Calculated properties

r²SCAN run on ZnTa2O6 [C2/m] finished: distance to the next valence band = 0.38 eV
r²SCAN+rVV10 run on HfP2Se6 [R3] finished: distance to the next valence band = 0.22 eV
r²SCAN run on monoclinic SiP2O7 [P21/c] finished: distance to the next valence band = 0.00 eV
r²SCAN+rVV10 run on C10H10Cl4OTi2 [P21/c] finished: distance to the next valence band = 0.00 eV
r²SCAN run on AcO(OH) [P21] finished: distance to the next valence band = 0.05 eV
r²SCAN run on monoclinic silver(I) thiocyanate finished: distance to the next valence band = 0.18 eV
r²SCAN+rVV10 run on SrSe [P63/mmc] finished: distance to the next valence band = 0.00 eV
r²SCAN run on Sn(AsO4)(OH) [P-1] finished: distance to the next valence band = 0.23 eV
r²SCAN run on titania (TiO2) [P3121] finished: distance to the next valence band = 0.00 eV
r²SCAN run on cesium osmiamate (CsOsO3N) [Pnma] finished: distance to the next valence band = 0.00 eV
r²SCAN run on lanthanum beryllium thorium nitride (LaBeThN3) [P21/m] finished: distance to the next valence band = 0.00 eV
r²SCAN+rVV10 run on C16H11N3O2 [P-1] finished: distance to the next valence band = 0.03 eV
r²SCAN run on La4Ti3O8S4 [C2] finished: distance to the next valence band = 0.00 eV
r²SCAN run on TlAcNb2O7 [P4/mmm] finished: distance to the next valence band = 0.00 eV
r²SCAN+rVV10 run on potassium silver telluride (KAgTe) [P63/mmc] finished: distance to the next valence band = 0.00 eV
r²SCAN run on cesium radium niobium oxide (Cs2RaNb2O7) [C2/m] finished: distance to the next valence band = 0.00 eV
r²SCAN+rVV10 run on AuSbCl6 [P-1] finished: distance to the next valence band = 0.56 eV
r²SCAN+rVV10 run on C6H14N4O4S [C2/c] finished: distance to the next valence band = 0.00 eV
r²SCAN run on layered perovskite Na2La2Ti3O10 finished: distance to the next valence band = 0.00 eV
r²SCAN run on lanthanum tetraphosphate (La2P4O13) [C2/c] finished: distance to the next valence band = 0.00 eV
r²SCAN+rVV10 run on francium thallium yttrium chloride (Fr2TlYCl6) [Fm-3m] finished: distance to the next valence band = 1.21 eV
r²SCAN+rVV10 run on beta-tellurium monoiodide [C2/m] finished: distance to the next valence band = 0.13 eV
r²SCAN run on thallium strontium cadmium fluoride (Tl3SrCd2F9) [P-3m1] finished: distance to the next valence band = 0.02 eV
r²SCAN+rVV10 run on lanthanum zinc selenide (La2ZnSe4) [P21/m] finished: distance to the next valence band = 0.28 eV
r²SCAN run on RbGaAs2O7 [P-1] finished: distance to the next valence band = 0.09 eV
r²SCAN+rVV10 run on rubidium yttrium bismuth selenide (Rb2YBiSe4) [P2/m] finished: distance to the next valence band = 0.29 eV
r²SCAN run on strontium platinum oxide (SrPtO3) [Pnma] finished: distance to the next valence band = 0.04 eV
r²SCAN+rVV10 run on C5H4NBr3 [C2/m] finished: distance to the next valence band = 0.02 eV
r²SCAN run on RaO [Fm-3m] finished: distance to the next valence band = 0.25 eV
r²SCAN+rVV10 run on cesium indium antimonide (Cs3InSb2) [Ibam] finished: distance to the next valence band = 0.02 eV
r²SCAN run on yttrium(III) sulfate (Y2(SO4)3) [Pbcn] finished: distance to the next valence band = 0.00 eV
r²SCAN run on YBi2O4At [P4/mmm] finished: distance to the next valence band = 0.81 eV